Calculated properties

Task: estimate the ωB97M-V//r2SCAN+rVV10 result for CO adsorbed on hydroxylated monoclinic ZrO2(001), with 7.5 bridging OH per nm² (coverage 0.93 per nm², intact) (remark: not checked against measurements).
Answer: adsorption energy E_ads (negative = exothermic) -0.34 eV

Q: What does rev-vdW-DF2//r2SCAN+rVV10 give for SiMe2(NMe2)2 adsorbed on hydroxylated β-Ga2O3(010), with 5.8 terminal OH and 5.8 bridging OH per nm² (coverage 0.73 per nm², intact) (remark: not checked against measurements)?
A: The adsorption energy E_ads (negative = exothermic) is -0.91 eV.

Task: estimate the RPBE-D3//r2SCAN+rVV10 result for BCl3 adsorbed on Si(111) with monolayer OH termination of the top Si atoms (coverage 0.87 per nm², intact) (remark: not checked against measurements; an idealized termination; a bond of the surface opens).
Answer: adsorption energy E_ads (negative = exothermic) -0.69 eV

Q: What does optB88-vdW//rev-vdW-DF2 give for atomic I adsorbed on Co/Si-terminated CoSi(100) precovered with 1.9 (EtCp) per nm² (1.56 nm² cell) (remark: the same calculation in rev-vdW-DF2 missed its lab check on clean surfaces)?
A: The E_ads (negative if bound) is -2.85 eV.

Q: What does RPBE//rev-vdW-DF2 give for Br(ads) on Al3Ta(110) (Al termination, I precoverage 2.9 nm⁻²) (1.4 nm² cell) (remark: the same calculation in rev-vdW-DF2 missed its lab check on clean surfaces)?
A: The E_ads (negative if bound) is -2.74 eV and the adsorption energy difference from the bare surface (positive if weaker) is 0.30 eV.

Q: What does RPBE//rev-vdW-DF2 give for CH3NCH2 on Al/Ru-terminated RuAl(110) (remark: the same calculation in rev-vdW-DF2 missed its lab check)?
A: The E_ads (negative if bound) is -0.85 eV and the formation energy taking CH4(g), NH3(g) and H2(g) as reference states is 2.47 eV.

Q: What does optB88-vdW//rev-vdW-DF2 give for Si2Cl6 adsorbed on an IrSi(011) slab (axes b < a < c), Si-terminated and precovered with 19.1 Ir per nm² (1.57 nm² cell) (remark: the same calculation in rev-vdW-DF2 missed its lab check on clean surfaces; the surface itself rearranges)?
A: The E_ads (negative if bound) is -0.90 eV.

Q: What does RPBE//rev-vdW-DF2 give for CH3 on F-precovered Rh(111) (11.9 F/nm²) (1.01 nm² cell) (remark: the same calculation in rev-vdW-DF2 missed its lab check on clean surfaces)?
A: The E_ads (negative if bound) is -0.98 eV and the adsorption energy difference from the bare surface (positive if weaker) is 0.43 eV.

Task: estimate the r2SCAN+rVV10//rev-vdW-DF2 result for Si2H6* on Si-terminated Mo3Si(110) precovered by CO* at 3.0 nm⁻² (1.35 nm² cell) (remark: the same calculation in rev-vdW-DF2 missed its lab check on clean surfaces; an adsorbate has partly split).
Answer: E_ads (negative if bound) -1.87 eV and adsorption energy difference from the bare surface (positive if weaker) -0.01 eV

Q: What does r2SCAN+rVV10 give for SiMe3(NHSiMe3) adsorbed on bare rutile SnO2(110) (coverage 0.78 per nm², intact) (remark: not checked against measurements; depends on the slab's thickness; at best metastable, as a reacted form is lower in r2SCAN+rVV10)?
A: The adsorption energy E_ads (negative = exothermic) is -2.26 eV.

Q: What does r2SCAN+rVV10//rev-vdW-DF2 give for CH3CH2I adsorbed on Ru(0001) precovered with 1.3 hfac per nm² (1.59 nm² cell, hfac: hexafluoroacetylacetonate) (remark: the same calculation in rev-vdW-DF2 missed its lab check on clean surfaces)?
A: The E_ads (negative if bound) is -1.91 eV.

Q: What does r2SCAN+rVV10//rev-vdW-DF2 give for H2O2 adsorbed on Ir(111) precovered with 1.9 (MeCp) per nm² (1.61 nm² cell) (remark: the same calculation in rev-vdW-DF2 missed its lab check on clean surfaces)?
A: The E_ads (negative if bound) is -0.84 eV.

Task: estimate the optB88-vdW//rev-vdW-DF2 result for adsorbed CH3CHCH2 on the Ni-terminated δ-phase Ni2Si(100) slab (lattice parameters b < a < c) with a preadsorbed Si coverage of 13.4 nm⁻² (1.05 nm² cell) (remark: the same calculation in rev-vdW-DF2 missed its lab check on clean surfaces; the surface itself rearranges).
Answer: E_ads (negative if bound) -1.82 eV and adsorption energy difference from the bare surface (positive if weaker) -0.45 eV

Task: estimate the RPBE-D3//r2SCAN+rVV10 result for BCl3 adsorbed on β-Si3N4(0001) with 6.0 Si-H and 6.0 NH per nm² (coverage 0.67 per nm², intact) (remark: not checked against measurements).
Answer: adsorption energy E_ads (negative = exothermic) -0.48 eV

Task: estimate the RPBE-D3//r2SCAN+rVV10 result for HNMe2 adsorbed on AlN(0001), with OH on three in four of the top Al atoms and H2O on the rest (coverage 1.00 per nm², intact) (remark: not checked against measurements; the slab has an unscreened polarization field; the surface is metastable, as it has a lower form; at best metastable, as a reacted form is lower in r2SCAN+rVV10).
Answer: adsorption energy E_ads (negative = exothermic) -0.60 eV

Task: estimate the optB88-vdW//rev-vdW-DF2 result for Si3H8 on the Ni/Si-terminated (111) surface of NiSi at an initial CO coverage of 8.6 nm⁻² (1.16 nm² cell) (remark: the same calculation in rev-vdW-DF2 missed its lab check on clean surfaces; the surface itself rearranges).
Answer: E_ads (negative if bound) -0.62 eV